Calculations on Al on Mo's site paired with one Mo vacancy in Al8Mo3 (space group C2/m) (cell with β = 101°) with PBEsol + transition-state theory with r2SCAN vibrations (remark: the same calculation in r2SCAN missed its lab check on diffusion in compounds; a lower path may exist; the path runs obliquely to this direction; an unusually large prefactor, for which the harmonic approximation is untested) yield a log10 D<sub>d</sub> ∥ c (defect diffusivity in cm²/s, T = 300 °C) of -46.8.